Calculated properties

rhombohedral Ca₃Au₄Sn (R3̄m) by r2SCAN meta-GGA → states at the Fermi level per eV per atom of its element (Ca 3d) 0.42, states at the Fermi level per eV per atom of its element (Au 5d) 0.052, states at the Fermi level per eV per atom of its element (Sn 5s) 0.035, states at the Fermi level per eV per atom of its element (Sn 5p) 0.76
monoclinic Sr₂Ir₂Ga (C2/c) by r2SCAN meta-GGA → states at the Fermi level per eV per atom of its element (Sr 4d) 0.20, states at the Fermi level per eV per atom of its element (Ir 5d) 0.52, states at the Fermi level per eV per atom of its element (Ga 4s) 0.050, states at the Fermi level per eV per atom of its element (Ga 4p) 0.46
Sc4CoGe8 (Pmm2) by r2SCAN meta-GGA → states at the Fermi level per eV per atom of its element (Sc 3d) 0.52, states at the Fermi level per eV per atom of its element (Co 3d) 0.91, states at the Fermi level per eV per atom of its element (Ge 4s) 0.031, states at the Fermi level per eV per atom of its element (Ge 4p) 0.25
monoclinic CoNiGa₃ (P2/m) by r2SCAN meta-GGA → states at the Fermi level per eV per atom of its element (Co 3d) 0.82, states at the Fermi level per eV per atom of its element (Ni 3d) 0.43, states at the Fermi level per eV per atom of its element (Ga 4s) 0.029, states at the Fermi level per eV per atom of its element (Ga 4p) 0.19
tetragonal Ta₂NbFe₃ (P4/mmm) by r2SCAN meta-GGA → states at the Fermi level per eV per atom of its element (Ta 5d) 0.59, states at the Fermi level per eV per atom of its element (Nb 4d) 0.79, states at the Fermi level per eV per atom of its element (Fe 3d) 0.49
rhombohedral Mg₄PdAg₂ (R3̄m) by r2SCAN meta-GGA → states at the Fermi level per eV per atom of its element (Pd 4d) 0.11, states at the Fermi level per eV per atom of its element (Ag 4d) 0.022
hexagonal Sc₂PdSi₃ (P6/mmm) by r2SCAN meta-GGA → states at the Fermi level per eV per atom of its element (Sc 3d) 0.84, states at the Fermi level per eV per atom of its element (Pd 4d) 0.17, states at the Fermi level per eV per atom of its element (Si 3p) 0.18
orthorhombic Cr₃Co₅ (Cmmm) by r2SCAN meta-GGA → states at the Fermi level per eV per atom of its element (Cr 3d) 0.44, states at the Fermi level per eV per atom of its element (Co 3d) 0.60
orthorhombic GdReB₄ (Pbam) by r2SCAN meta-GGA → states at the Fermi level per eV per atom of its element (Gd 5d) 0.23, states at the Fermi level per eV per atom of its element (Gd 4f) 0.066, states at the Fermi level per eV per atom of its element (Re 5d) 0.83, states at the Fermi level per eV per atom of its element (B 2p) 0.078
monoclinic CsTlPuTe₃ (P2₁/m) by r2SCAN+rVV10 → states at the Fermi level per eV per atom of its element (Tl 6s) 0.12, states at the Fermi level per eV per atom of its element (Tl 6p) 0.052, states at the Fermi level per eV per atom of its element (Pu 6d) 0.078, states at the Fermi level per eV per atom of its element (Pu 5f) 1.45, states at the Fermi level per eV per atom of its element (Te 5s) 0.002, states at the Fermi level per eV per atom of its element (Te 5p) 0.17
tetragonal Pd₄CuAg (P4/mmm) by r2SCAN meta-GGA → states at the Fermi level per eV per atom of its element (Pd 4d) 1.05, states at the Fermi level per eV per atom of its element (Cu 3d) 0.57, states at the Fermi level per eV per atom of its element (Ag 4d) 0.086
orthorhombic La₃Co (Pnma) by r2SCAN meta-GGA → states at the Fermi level per eV per atom of its element (La 5d) 0.82, states at the Fermi level per eV per atom of its element (La 4f) 0.085, states at the Fermi level per eV per atom of its element (Co 3d) 0.49
tetragonal NpOSe (P4/nmm) by r2SCAN meta-GGA → states at the Fermi level per eV per atom of its element (Np 6d) 0.020, states at the Fermi level per eV per atom of its element (Np 5f) 0.13, states at the Fermi level per eV per atom of its element (O 2p) 0.003, states at the Fermi level per eV per atom of its element (Se 4p) 0.022
orthorhombic Hg₂ReF₆ (Cmmm) by r2SCAN+rVV10 → states at the Fermi level per eV per atom of its element (Hg 5d) 0.003, states at the Fermi level per eV per atom of its element (Re 5d) 0.70, states at the Fermi level per eV per atom of its element (F 2p) 0.070
NiIr3 (P4/mmm) by r2SCAN meta-GGA → states at the Fermi level per eV per atom of its element (Ni 3d) 1.14, states at the Fermi level per eV per atom of its element (Ir 5d) 0.81
triclinic AgCrOF₄ (P1̄) by r2SCAN+U → states at the Fermi level per eV per atom of its element (Ag 4d) 1.04, states at the Fermi level per eV per atom of its element (Cr 3d) 0.29, states at the Fermi level per eV per atom of its element (O 2p) 0.19, states at the Fermi level per eV per atom of its element (F 2p) 0.15
orthorhombic YCu₅Al₇ (Imm2) by r2SCAN meta-GGA → states at the Fermi level per eV per atom of its element (Y 4d) 0.55, states at the Fermi level per eV per atom of its element (Cu 3d) 0.068, states at the Fermi level per eV per atom of its element (Al 3p) 0.20
Ca2ZnAl3 (Cm) by r2SCAN meta-GGA → states at the Fermi level per eV per atom of its element (Ca 3d) 0.36, states at the Fermi level per eV per atom of its element (Zn 3d) 0.010, states at the Fermi level per eV per atom of its element (Al 3p) 0.36
La3Fe2Sn7 (Cmmm) by r2SCAN meta-GGA → states at the Fermi level per eV per atom of its element (La 5d) 0.53, states at the Fermi level per eV per atom of its element (La 4f) 0.11, states at the Fermi level per eV per atom of its element (Fe 3d) 0.95, states at the Fermi level per eV per atom of its element (Sn 5s) 0.058, states at the Fermi level per eV per atom of its element (Sn 5p) 0.29
Nb2C (Pbcn) by r2SCAN meta-GGA → states at the Fermi level per eV per atom of its element (Nb 4d) 0.50, states at the Fermi level per eV per atom of its element (C 2p) 0.063
tetragonal TaNiGe (P4/nmm) by r2SCAN meta-GGA → states at the Fermi level per eV per atom of its element (Ta 5d) 0.73, states at the Fermi level per eV per atom of its element (Ni 3d) 0.48, states at the Fermi level per eV per atom of its element (Ge 4s) 0.012, states at the Fermi level per eV per atom of its element (Ge 4p) 0.083
tetragonal Sr₅Sn₃ (I4/mcm) by r2SCAN meta-GGA → states at the Fermi level per eV per atom of its element (Sr 4d) 0.11, states at the Fermi level per eV per atom of its element (Sn 5s) 0.002, states at the Fermi level per eV per atom of its element (Sn 5p) 0.25
tetragonal TiPd₅Sb (P4/mmm) by r2SCAN meta-GGA → states at the Fermi level per eV per atom of its element (Ti 3d) 0.72, states at the Fermi level per eV per atom of its element (Pd 4d) 0.19, states at the Fermi level per eV per atom of its element (Sb 5s) 0.11, states at the Fermi level per eV per atom of its element (Sb 5p) 0.36
monoclinic Sr₂ZnAl₃ (Cm) by r2SCAN meta-GGA → states at the Fermi level per eV per atom of its element (Sr 4d) 0.40, states at the Fermi level per eV per atom of its element (Zn 3d) 0.009, states at the Fermi level per eV per atom of its element (Al 3p) 0.37
LaSc5In3 (P-62m) by r2SCAN meta-GGA → states at the Fermi level per eV per atom of its element (La 5d) 0.71, states at the Fermi level per eV per atom of its element (La 4f) 0.076, states at the Fermi level per eV per atom of its element (Sc 3d) 0.99, states at the Fermi level per eV per atom of its element (In 5s) 0.007, states at the Fermi level per eV per atom of its element (In 5p) 0.19
Ba3Rh2In2 (Pbcm) by r2SCAN meta-GGA → states at the Fermi level per eV per atom of its element (Ba 5d) 0.47, states at the Fermi level per eV per atom of its element (Rh 4d) 0.43, states at the Fermi level per eV per atom of its element (In 5s) 0.031, states at the Fermi level per eV per atom of its element (In 5p) 0.77
tetragonal SrAu₂SnGe (P4/nmm) by r2SCAN meta-GGA → states at the Fermi level per eV per atom of its element (Sr 4d) 0.30, states at the Fermi level per eV per atom of its element (Au 5d) 0.11, states at the Fermi level per eV per atom of its element (Sn 5s) 0.095, states at the Fermi level per eV per atom of its element (Sn 5p) 0.37, states at the Fermi level per eV per atom of its element (Ge 4s) 0.043, states at the Fermi level per eV per atom of its element (Ge 4p) 0.51
AuZnIn2 (Amm2) by r2SCAN meta-GGA → states at the Fermi level per eV per atom of its element (Au 5d) 0.069, states at the Fermi level per eV per atom of its element (Zn 3d) 0.008, states at the Fermi level per eV per atom of its element (In 5s) 0.098, states at the Fermi level per eV per atom of its element (In 5p) 0.34
Laves phase U₂Fe₃Ge by r2SCAN meta-GGA → states at the Fermi level per eV per atom of its element (U 6d) 0.42, states at the Fermi level per eV per atom of its element (U 5f) 1.70, states at the Fermi level per eV per atom of its element (Fe 3d) 0.60, states at the Fermi level per eV per atom of its element (Ge 4s) 0.008, states at the Fermi level per eV per atom of its element (Ge 4p) 0.18
CoThI (P-3m1) by r2SCAN+rVV10 → states at the Fermi level per eV per atom of its element (Co 3d) 0.16, states at the Fermi level per eV per atom of its element (Th 6d) 0.31, states at the Fermi level per eV per atom of its element (Th 5f) 0.096, states at the Fermi level per eV per atom of its element (I 5p) 0.041
orthorhombic BaAu₂Ga (Pnma) by r2SCAN meta-GGA → states at the Fermi level per eV per atom of its element (Ba 5d) 0.32, states at the Fermi level per eV per atom of its element (Au 5d) 0.046, states at the Fermi level per eV per atom of its element (Ga 4s) 0.035, states at the Fermi level per eV per atom of its element (Ga 4p) 0.40
tetragonal Zr₂CuZn (P4/mmm) by r2SCAN meta-GGA → states at the Fermi level per eV per atom of its element (Zr 4d) 1.58, states at the Fermi level per eV per atom of its element (Cu 3d) 0.29, states at the Fermi level per eV per atom of its element (Zn 3d) 0.012